Compound & Symmetry & System & Method & Remark & Highest optical phonon frequency at Γ [cm-1] \\
\hline
monoclinic SnHf$_2$SSe$_5$ & Cm & uniaxially strained by +3% along [010] & r2SCAN+D3(BJ) & without LO-TO splitting & 287 \\